{"compound": "clean Pt(111)", "system": "surface Pt atom (bonded to 9 Pt, and to C of the adsorbate; 0.1 Å above the adsorbate-free surface's top heavy atom; one of 5 alike) beside the adsorbed product of the step Co(C5H5)(CO)* → Co(C5H5)* + CO* (earlier: CoCp(CO)2 dissociates at its bond to CO), coverage 0.94 per nm²", "method": "r²SCAN on r²SCAN+rVV10 geometries", "remark": "the program warned about the relaxation's electronic state; the product may have lower forms", "Q_Bader of Pt (ground state) [e]": 0.03, "QTAIM charge of Pt in the presence of the core hole, including the hole's charge [e]": 0.09, "difference between the highest and lowest initial-state Pt 4f7/2 shifts of like atoms [eV]": 0.12}